First-principles data

## PbPtSe (P213)
r2SCAN results
ρ: 12.01 g/cc
E_compound − E_competing phases: 19 meV per atom
cohesive energy of the solid: 4.14 eV per atom
DOS at the Fermi level: 0.07 per eV per atom

## NiSnSb2S6 (P21/c)
r2SCAN+rVV10 results
enthalpy of formation: -0.38 eV per atom

## Ti2SnO4 (I41/a)
r2SCAN+U+rVV10 results
enthalpy of formation: -2.50 eV per atom

## MgAu2S2 (Pna21)
r2SCAN+rVV10 results
net magnetization: 0.00 μB per atom

## TiTa3N6 (R3)
r2SCAN results
ρ: 9.94 g/cc
E_compound − E_competing phases: 133 meV per atom
cohesive energy of the solid: 7.00 eV per atom
DOS at the Fermi level: 0.38 per eV per atom

## ZrV2O5 (P21/c)
r2SCAN+U results
largest atomic magnetic moment: 1.47 Bohr magnetons
Js: 0.00 T
magnetic energy difference ΔE = E_other − EFM (lowest-energy other order): -6 meV per magnetic atom

## MgZrSnO4 (Pnma)
r2SCAN+rVV10 results
ρ: 5.67 g/cc
cohesive energy of the solid: 6.02 eV per atom

## YMo4N5 (Pmc21)
r2SCAN results
cell volume per atom: 12.1 Å^3/atom

## (210)-oriented CuFe2O2F4 surface (P42/mnm)
r2SCAN+rVV10 results
remark: may be polar
specific surface energy: 1.16 J m⁻²

## Ti2VSiP5 (P21/m)
r2SCAN+rVV10 results
calculated VBM–CBM gap: 0.00 eV

## SbI3F6 (C2)
G0W0 with spin-orbit coupling results
calculated VBM–CBM gap: 3.46 eV

## LaAl(BO3)2 (C2/c)
r2SCAN+rVV10 results
enthalpy of formation: -3.17 eV per atom

## Ca3AgRuO6 (R-3c)
r2SCAN results
ρ: 5.05 g/cc
E_compound − E_competing phases: 32 meV per atom
cohesive energy of the solid: 5.14 eV per atom

## (103)-oriented Co2CuAl3 surface (P4/mmm)
r2SCAN results
specific surface energy: 1.92 J m⁻²

## CaNiMoO4(O2) (Pc)
r2SCAN+U results
net magnetization: 0.00 μB per atom

## (010)-oriented Cr4Tc2NiAl2B6 surface (Cmmm), non-spin-polarized
PBEsol results
work function: 4.80 eV

## Bi2ZnTiO6 (P1)
G₀W₀@r2SCAN (with r2SCAN's spin-orbit coupling added) results
calculated lowest direct G₀W₀ quasiparticle gap including SOC: 4.68 eV
lowest direct bandgap relative to the fundamental bandgap (one-shot GW with spin-orbit interaction): 0.13 eV

## V4BS8 (F-43m)
r2SCAN results
K0: 92 GPa

## SnGeC (C2/m)
r2SCAN results
cell volume per atom: 22.5 Å^3/atom

## LaZnPO (P4/nmm)
HSE06 results
calculated Eg (direct): 1.43 eV
calculated fundamental gap including spin–orbit effects: 1.39 eV
experiment: band gap = 1.5 eV (approximate)

## La2YGaO6 (P21/c)
r2SCAN results
ρ: 6.53 g/cc
cohesive energy of the solid: 6.51 eV per atom

## (10-10)-oriented CaAlIO6 surface (P312)
r2SCAN results
remark: may be polar
specific surface energy: 1.40 J m⁻²

## Cd17Br32 (R-3)
HSE06 results
calculated Eg (direct): 1.05 eV

## Sc2WTe5 (P1)
r2SCAN+rVV10 results
enthalpy of formation: -0.90 eV per atom